Crystal & Symmetry & System & Functional & Remark & Result \\
\hline
ZrWSn$_2$Se$_4$S$_4$ & P$\bar{1}$ & - & PET-MAD-S 1.6 (machine-learned potential) & - & θ$_D$ from elastic constants 233.8 K \\
In$_5$Al$_2$As$_5$Sb$_2$ & R3m & - & DFT-LDA & - & volume 28 Å^3/atom \\
In$_3$Si$_2$Bi$_2$ & C2/m & - & DFT (PBEsol) & without LO-TO splitting & maximum zone-center phonon frequency (no LO-TO splitting) 377 cm-1 \\
Ta$_2$WSiC$_4$ & P3m1 & (0001) plane strained biaxially by +1.6% & r2SCAN meta-GGA & - & cell parameter a 3.303 Å; lattice constant c 11.07 Å; crystal density 9.875 g cm⁻³; average nearest-neighbor distance ⟨d$_{NN}$⟩ 1.985 Å; d$_{min}$(C–first shell) 1.911 Å; longest center-to-vertex distance in the C coordination polyhedron 2.158 Å \\